- ordered Li3As0.5Sb0.5 (No. 187): r²SCAN volume per atom 18 A^3/atom
- CuInSSe (No. 24), -0.75% uniaxial strain along [001]: r²SCAN volume per atom 23 A^3/atom